{"compound": "In(NMe2)3 adsorbed on amorphous InGaZnO4 with 6.9 OH per nm²", "system": "coverage 0.86 per nm², intact", "method": "r²SCAN+rVV10", "remark": "not checked against measurements; one small patch, and a learned potential made the glass; counts from the monomer, though the vapour can be largely dimers; the surface is metastable, as it has a lower form", "adsorption energy (negative if bound) [eV]": -3.42}
{"compound": "pristine molybdenum (110) substrate", "system": "surface Mo atom (bonded to 10 Mo, and to Sn of the adsorbate; level with the adsorbate-free surface's top heavy atom) beside reacted SnCl4 (split into Sn (on Mo) and 4 × Cl (on Mo)), θ = 0.89 nm⁻²", "method": "RPBE ΔSCF on r²SCAN+rVV10 geometries", "remark": "its lab check passed, but had no case like this; other products may be lower", "core-level Mo 3d5/2 binding energy (from the Fermi level, calibrated to one measured line) [eV]": 227.62, "core-level Mo 3d5/2 binding-energy shift (relative to the substrate's own line) [eV]": -0.28}
{"compound": "Ga2O3 with an amorphous structure", "system": "O atom (bonded to 3 Ga at 1.90 to 1.95 Å), quenched structure 3, no defects", "method": "LAK on r²SCAN geometries", "remark": "such values missed their lab check; a learned potential made the glass", "quadrupole coupling C_Q of ¹⁷O [MHz]": 5.41}
{"compound": "bixbyite In2O3", "space_group": "Ia-3", "system": "Cu substitutional on In (Cu_In), charge +1, spin 3/2, on the In site with 6 O at a mean 2.18 Å, about C1 symmetry, nucleus: Cu with 6 O at 1.99 to 2.08 Å, part of the defect and with the most spin", "method": "DFT-HSE06", "remark": "transition-metal guests' couplings missed their lab check; the ground state is unsure; much of the isotropic part may be the PAW potential's error; the orbital term is left out, and may be large", "isotropic ⁶³Cu hyperfine coupling a [MHz]": -217}
{"compound": "Ce(C2O4)(H2O)6⁺ (aq)", "system": "dodecahedral, doublet, ligand bound by 2 carboxyl O; ligand, in any protonation state: oxalate", "method": "ωB97M-V/SMD//B3LYP-D4 with no outer waters", "intrinsic atomic orbital charge on Ce [e]": 1.49, "intrinsic atomic orbital charge on the oxalate ligand [e]": -1.46, "mean intrinsic atomic orbital charge per water ligand [e]": 0.16, "intrinsic atomic orbital charge on the most positive H [e]": 0.429, "spin population on Ce": 1.01}
{"compound": "β-Si3N4", "system": "Pt interstitial (Pt_i), charge +1, spin 1/2, about Ci symmetry, nucleus: Si with 4 N at 1.71 to 1.77 Å, 2.82 Å from the atom with the most spin, mean of 2 alike", "method": "PBEsol on HSE06 geometries", "remark": "the isotropic part lacks core polarization", "isotropic ²⁹Si hyperfine coupling a [MHz]": 1.81, "axial ²⁹Si hyperfine coupling b (A∥ = a + 2b) [MHz]": -0.51}
{"compound": "BN", "space_group": "F-43m", "system": "Se_N at the (111) intrinsic stacking fault, charge state +1", "method": "DFT-r2SCAN", "remark": "not checked against measurements", "segregation energy (on the site nearest the fault plane, negative if bound, from the side of the polar fault on which the guest's energy is lower) [eV]": -0.164, "segregation energy (on the lowest site near the fault, negative if bound, from the side of the polar fault on which the guest's energy is lower) [eV]": -0.181}
{"compound": "amorphous indium gallium oxide with an atomic In:Ga ratio of 1:2", "system": "In atom (neighbours O at 2.03, 2.06, 2.10 and 2.16 Å; nearest metal Ga at 3.19 Å; 4.99 Å from the defect) at an O vacancy (charge +1; the missing O was bonded to 1 In and 2 Ga; nearest metals In at 1.9 Å, Ga at 1.9 Å, Ga at 2.3 Å, Ga at 3.1 Å and Ga at 3.7 Å)", "method": "HSE06 on r²SCAN geometries", "remark": "a learned potential made the glass; this form is never the stable one in HSE06", "net s spin on the atom (in its PAW sphere) [electrons]": 0.004, "net p spin on the atom (in its PAW sphere) [electrons]": 0.004, "net d spin on the atom (in its PAW sphere) [electrons]": 0.001}
{"compound": "amorphous gallium zinc oxide with an atomic Ga:Zn ratio of 2:1", "system": "O atom (bonded to 3 Ga at 1.83 to 1.90 Å), quenched structure 1, no defects", "method": "DFT-r2SCAN", "remark": "such values missed their lab check; a learned potential made the glass", "quadrupole coupling C_Q of ¹⁷O [MHz]": 6.11, "field-gradient asymmetry η": 0.14}
{"compound": "La2MgNi2", "space_group": "P4/mbm", "system": "r2SCAN structure", "method": "HSE06 + Boltzmann transport with a constant mean free path", "remark": "not checked against measurements", "transverse orbital magnetoresistance Δρ/ρ (averaged over three axes, with field times mean free path at 100 T nm) [%]": 2.0, "transverse orbital magnetoresistance Δρ/ρ (averaged over three axes, with field times mean free path at 1000 T nm) [%]": 42, "longitudinal orbital magnetoresistance Δρ/ρ (averaged over three axes, with field times mean free path at 100 T nm) [%]": 1.3, "longitudinal orbital magnetoresistance Δρ/ρ (averaged over three axes, with field times mean free path at 1000 T nm) [%]": 25}
{"compound": "pristine RuAl (110) facet", "system": "O atom (bonded to C and Ti, and to Al of the surface; one of 2 alike) of intact adsorbed Ti(OMe)4, θ = 1.00 nm⁻²", "method": "RPBE ΔSCF on r²SCAN+rVV10 geometries", "remark": "its lab check passed, but had no case like this", "core-level O 1s binding energy (from the Fermi level, calibrated to one measured line) [eV]": 531.23}
{"compound": "Dy-doped wurtzite GaN with Dy on 33.3% of cation sites", "system": "stress-free, Ga32Dy16N48 SQS supercell, one configuration, monodomain", "method": "DFT (LDA)", "remark": "the same calculation in r2SCAN+rVV10 missed its lab check", "piezoelectric constant d33 [pm/V]": 16.0, "piezoelectric constant d31 [pm/V]": -7.1, "piezoelectric constant d15 [pm/V]": -5.8, "piezoelectric constant d33,f of a clamped film (along c) [pm/V]": 8.13}
{"compound": "a free-standing (101) film of 8 cation layers cut from polar orthorhombic (Pca21) HfO2", "system": "polar axis c, with 2 × (F⁻ added on the positive face and O replaced by F on the negative face) per 36 Å² cell", "method": "r²SCAN+rVV10", "remark": "not checked against measurements; it may have no barrier to the lower form; only metastable", "spacing between cation layers 7 and 8 (counted from the polarization's positive face) [Å]": 1.735}
{"compound": "scission of surface-bound CHCHCHCCH into surface-bound CHCHCHC and CH on the Co/Si termination of CoSi(100)", "method": "optB88-vdW//rev-vdW-DF2", "remark": "not checked against measurements", "reaction energy (each species adsorbed separately) [eV]": -0.19}
{"compound": "interstitial Cl in non-crystalline Ga-Zn oxide of metal ratio Ga:Zn = 1:2", "system": "charge -1, as a chloride ion, with Cl bonded to Zn at 2.23 Å, Zn at 2.55 Å, Zn at 2.76 Å, Zn at 2.85 Å", "method": "DFT-r2SCAN", "remark": "a learned potential made the glass", "highest harmonic wavenumber of the defect's atoms, with the host held [cm-1]": 262, "Bader charge of that Cl [e]": -0.65}
{"compound": "2×1-reconstructed Si(001), otherwise H-terminated", "system": "reaction SnH3* → SnH* + H2(g) (elimination from an adsorbed fragment; the group's H leaves with one of its own H atoms) at the two atoms of one dimer (Ge-SnH3 and Ge-H), lateral cell area of 2.36 nm²", "method": "RPBE//r²SCAN+rVV10", "remark": "not checked against measurements; a higher saddle may lie on the way; the surface rearranged as it relaxed", "activation barrier [eV]": 1.31, "reverse barrier (from the adsorbed products) [eV]": 0.80}
{"compound": "diamond cubic Si", "space_group": "Fd-3m", "system": "Al on Si's site next to Au on Si's site, charge -1, spin 1/2, about Cs symmetry, nucleus: Si with 4 Si at 2.36 Å, 3.82 Å from the atom with the most spin, mean of 2 alike", "method": "DFT-HSE06", "net spin on the atom (in its Voronoi cell) [electrons]": 0.032, "net s spin on the atom (in its PAW sphere) [electrons]": 0.003, "net p spin on the atom (in its PAW sphere) [electrons]": 0.012, "net d spin on the atom (in its PAW sphere) [electrons]": 0.001}
{"compound": "gaseous 3-hexyne", "system": "C atom (bonded to 2 C; one of 2 alike), isolated molecular species", "method": "HSE06 ΔSCF on r²SCAN+rVV10 geometries", "core-level C 1s binding energy (from the vacuum level, calibrated to one measured line) [eV]": 289.90, "core-level C 1s binding-energy shift (relative to C bonded to 4 H in gaseous CH4) [eV]": -0.94}
{"compound": "the gas-phase reaction In(tfac) → In + tfac", "system": "tfac: trifluoroacetylacetonato", "method": "a collision-limit estimate on ωB97M(2)//PBE0-D3(BJ)", "remark": "not checked against measurements; spin-orbit coupling is treated only roughly", "log10 of an upper bound on the high-pressure rate constant in s⁻¹ (200 °C)": -26.5, "log10 of an upper bound on the high-pressure rate constant in s⁻¹ (300 °C)": -18.9, "log10 of an upper bound on the high-pressure rate constant in s⁻¹ (400 °C)": -13.6}
{"compound": "polar orthorhombic (Pca21) HfO2 with Be on 3.12% of the cation sites and compensating vacancies on 1.56% of the O sites", "system": "(111) layer strained biaxially by +2%, random alloy modelled by a single Hf31BeO63 SQS, no domain walls, long axis as 1 and polarization direction as 3, fluorite taken as the nonpolar reference", "method": "DFT-PBEsol", "remark": "not checked against measurements", "elastic constant C44 [GPa]": 78, "elastic constant C55 [GPa]": 55, "elastic constant C66 [GPa]": 96}
{"compound": "Gd-doped, O-deficient tetragonal ZrO2 (P42/nmc) with Gd on 12.5% of cation sites and compensating vacancies on 3.12% of O sites", "system": "on a (001) polar-phase template at 0% epitaxial strain, in its own energetically favored orientation, one Zr28Gd4O62 quasirandom configuration", "method": "r²SCAN+rVV10", "remark": "not checked against measurements; the tetragonal cell is distorted, and is tetragonal only on average", "mean optical permittivity": 4.92}
{"compound": "formation of Si(OH)3(ONH2) and H2O from NH2OH and Si(OH)4 in aqueous solution", "system": "purely implicit solvation in pure water, undissociated molecules at 1 M", "method": "PBE0-D3(BJ)/SMD//B3LYP-D4", "remark": "checked against only a few measurements", "Gibbs energy of reaction at 25 °C [kJ/mol]": 15.6}
{"compound": "(101) surface of α-cristobalite SiO2 with 4.9 NH2 groups per nm²", "system": "band of the Si-N stretch of NH2 bonded to Si (mixed with the motion of the slab's own bonds; 3 modes per cell) at the reacting site before the step N-H* + Hf(NEtMe)4 → N-Hf(NEtMe)3* + HNEtMe, A_cell = 1.6 nm²", "method": "DFT-PBEsol", "remark": "one of several forms of this termination", "mean length of the stretching bonds [Å]": 1.718}
{"compound": "the reaction CHNH2* → CHNH* + H* on Mo/N-terminated β-Mo2N(001)", "method": "RPBE//rev-vdW-DF2", "remark": "not checked against measurements", "reaction energy (each species adsorbed separately) [eV]": -0.48}
{"compound": "gas-phase abstraction WH2Cp2 + H → WHCp2 + H2", "method": "PW6B95-D3(BJ)//ωB97X-D3(BJ)", "remark": "the same calculation in ωB97M-V missed its lab check on transition metals' reaction enthalpies; strong spin-orbit coupling is left out", "reaction enthalpy at 298 K [kJ/mol]": -125.7}
{"compound": "ZrI3", "space_group": "P63/mcm", "method": "rev-vdW-DF2", "remark": "has imaginary modes", "shortest I-Zr distance [Å]": 2.915, "shortest Zr-Zr distance [Å]": 3.269}
{"compound": "gas-phase dissociation Ge2 → Ge + Ge", "system": "parent molecule: digermanium", "method": "CCSD(T)//ωB97X-D3(BJ)", "remark": "not checked against measurements; an atom's spin-orbit lowering may be too small", "bond dissociation energy at 0 K [eV]": 2.70}
{"compound": "CaGa4", "space_group": "I4/mmm", "system": "r2SCAN structure", "method": "DFT-PBEsol", "mean Fermi velocity [×10⁵ m/s]": 10.3}
{"compound": "polar orthorhombic (Pca21) ZrO2 with Ce on 6.25% of the cation sites", "system": "(001) film at -2% biaxial strain, one quasi-random Zr30Ce2O64 cell, uniform polarization reversal through the tetragonal structure", "method": "r²SCAN+rVV10", "mean travel of the anions relative to the cations [Å]": 0.587, "effective charge of an anion over its travel [e]": -2.04}
{"compound": "amorphous indium zinc oxide with an atomic In:Zn ratio of 1:3", "system": "Zn atom (bonded to 4 O; 3.71 Å from the defect) at an O vacancy (charge 0; the missing O was bonded to 1 In and 3 Zn; nearest metals Zn at 1.8 Å, Zn at 1.8 Å, Zn at 1.8 Å, In at 2.2 Å and Zn at 3.1 Å)", "method": "DFT-r2SCAN", "remark": "not checked against measurements; a learned potential made the glass; includes a lasting rearrangement of the glass; with the core hole its sign may differ", "initial-state Zn 1s binding-energy shift (relative to its element's mean in the defect-free film) [eV]": -0.29, "initial-state Zn 1s binding-energy shift (relative to the same atom without the defect) [eV]": -0.05}
{"compound": "InP (space group F-43m) doped with 3.1×10²⁰ cm⁻³ S occupying 1.56% of the P sublattice", "system": "r2SCAN+rVV10-optimized lattice of the undoped material, ordered uncharged dopants", "method": "DFT-r2SCAN", "remark": "not checked against measurements", "change from spin-orbit coupling in the Fermi level's depth in the band (undoped host with as many electrons in rigid bands) [eV]": -0.002}
{"compound": "TaN(100) (cubic, clean, distorted)", "system": "As atom (in AsH2; bonded to 2 H, and to 2 Ta of the surface) of reacted AsH3 (split into AsH2 (on Ta) and H (on Ta)), θ = 0.65 nm⁻²", "method": "RPBE ΔSCF on r²SCAN+rVV10 geometries", "remark": "its lab check passed, but had no case like this; the thin slab distorts; the surface is metastable, as it has a lower form; the slab is probably too thin, so it may be 0.4 eV off; its calibration, in a metal, may not carry over; other products may be lower", "core-level As 3d5/2 binding energy (from the Fermi level, calibrated to one measured line) [eV]": 41.87}